Calculated properties

HSE06-D3(BJ)//r2SCAN+rVV10 run on hydroxylated α-cristobalite SiO2(101) with 4.9 single silanols per nm², reaction O-HfCl2(OH)* + H2O → O-HfCl(OH)2* + HCl (co-reactant's ligand exchange; following O-H* + HfCl4 → O-HfCl3* + HCl and then O-HfCl3* + H2O → O-HfCl2(OH)* + HCl; the grafted Hf is bonded to one O and one OH of the surface), 1.63 nm² surface cell (remark: r2SCAN+rVV10 missed its lab check on barriers) finished: activation energy from the adsorbed state = 1.05 eV, transition state energy with respect to the isolated reactants = 0.20 eV, reverse activation energy from the adsorbed products = 0.18 eV, overall barrier height, largest energy difference between any state and a later, higher one, counting desorption = 1.21 eV
ωB97M-V//r2SCAN+rVV10 run on Si(100)-(2×1) with H-Si-Si-H surface dimers (one H per dimer atom), reaction RuCpEt(CO)2 → Ru(C5H5)Et(CO)* + CO (RuCpEt(CO)2 = dicarbonyl(cyclopentadienyl)(ethyl)ruthenium), 1.18 nm² supercell (remark: r2SCAN+rVV10 missed its lab check on barriers; a lower path may exist) finished: activation barrier from the adsorbed state = 2.49 eV, TS energy relative to separated reactants = 1.86 eV